DFT results

We ran SCAN on InGaAl3P5 (R3m) ((0001) in-plane biaxial strain of +1.2%) and found that its harmonic average of the effective mass of holes over crystal directions is 0.345 mₑ, its energy relative to the unstrained structure is 3.842 meV atom⁻¹ and its average in-plane stress (tensile positive) is 2.323 GPa.
When KAlTe2 (P4_2/m) is calculated with SOGGA, the computed smallest direct gap is 2.220 eV.
We ran HISS on GdCoGe3 (I4mm) (in the LaCoGe3 lattice) and found that its magnetic moment is 1.39 Bohr magnetons per atom.
When Sn2PtS3Se3 (P3m1) (-1% uniaxial strain along [1-100]) is calculated with TPSSh, the computed smallest direct gap is 1.810 eV.
We ran DFT-LDA on CoPtSe4 (C2/m) (remark: doubtful: it includes the strain energy of another functional's geometry) and found that its E − E(P2/m ordering) is -0.770 meV atom⁻¹.
We ran r²SCAN+rVV10 on GaB2N2Sb (Fmm2) and found that its mean atomic volume is 13.8 Å³/atom.
When Re6IrCo (P4/mmm) is calculated with MACE-MPA-0 (machine-learned potential) (remark: without LO-TO splitting), the ω_max(Γ) is 176 cm-1.
When HfTi2S2Se4 (P3m1) is calculated with DFT-LDA (remark: doubtful: it includes the strain energy of another functional's geometry), the E_form is -1.30 eV per atom.
We ran DFT (PBEsol) on CsLiHgTe2 (I-4m2) and found that its lattice parameter along the a axis is 4.602 angstrom, its cell parameter along the c axis is 15.38 angstrom, its crystallographic density Dx is 6.071 g/cm^3 and its ⟨dNN⟩ is 3.068 angstrom.
When Ti2NbVO8 (Pmmm) is calculated with PET-OMat-S (machine-learned potential), the mean atomic volume is 11.2 Å³/atom.
When Fe7AlN2 (P4/mmm) is calculated with SCAN, the magnetic moment is 1.72 Bohr magnetons per atom.
When zincblende aluminum nitride (+3% shear, axes [110] and [001]) is calculated with PET-MAD-S 1.6 (machine-learned potential), the energy relative to the unstrained structure is 5.761 meV atom⁻¹ and the shear stress τ is 5.835 GPa.